First-principles data

Calculations on a Ta atom (in C8H24N4Ta; bonded to 4 N, and to 2 Ir of the surface) of the adsorbed product of the step Ta(NMe2)5 → Ta(NMe2)4* + NMe2* on clean Ir(111) (at a coverage of 0.98/nm²) with PBEsol ΔSCF on r2SCAN+rVV10 geometries (remark: its lab check passed, but had no case like this; its calibration, in a metal, may not carry over; the product may have lower forms; less sure for a transition metal in a compound) yield an EB(Ta 4f7/2) (EF = 0, calibrated to one experimental line) of 23.84 eV.

Calculations on a surface Ta atom (bonded to 5 N, and to Mo of the adsorbate; 0.5 Å below the adsorbate-free surface's top heavy atom) beside the adsorbed product of the step MoO2Cl2 → MoO2Cl* + Cl* on distorted, bare (100) slab of cubic TaN (at a coverage of 0.65/nm²) with PBEsol ΔSCF on r2SCAN+rVV10 geometries (remark: its lab check passed, but had no case like this; the thin slab distorts; the surface is metastable, as it has a lower form; the program warned about the relaxation's electronic state; the slab is probably too thin, so it may be 0.4 eV off; its calibration, in a metal, may not carry over; the product may have lower forms) yield an EB(Ta 4f7/2) (EF = 0, calibrated to one experimental line) of 23.34 eV.

With RPBE ΔSCF on r2SCAN+rVV10 geometries, we obtain for a surface Ta atom (bonded to 10 Ta, and to 2 Cl of the adsorbate; 0.1 Å above the adsorbate-free surface's top heavy atom; one of 2 alike) beside reacted MoCl5 (split into Mo (on Ta) and 5 × Cl (on Ta)) on clean Ta(110) (at a coverage of 0.81/nm²) (remark: its lab check passed, but had no case like this; other products may be lower) an EB(Ta 4f7/2) (EF = 0, calibrated to one experimental line) of 22.21 eV and a binding energy offset of the tantalum 4f7/2 photoemission peak from the substrate's own peak of 0.64 eV.

With PBEsol ΔSCF on r2SCAN+rVV10 geometries, we obtain for a surface Ta atom (bonded to 5 O, and to N of the adsorbate; 3.8 Å below the adsorbate-free surface's top heavy atom) beside intact adsorbed aniline on amorphous Ta2O5 with a surface OH density of 4.7 nm⁻² (at a coverage of 0.79/nm²) (remark: its lab check passed, but had no case like this; one small patch, and a learned potential made the glass; the surface is metastable, as it has a lower form; its calibration, in a metal, may not carry over; less sure for a transition metal in a compound) an EB(Ta 4f7/2) (adsorbate-free surface E_vac = 0, calibrated to one experimental line) of 30.19 eV.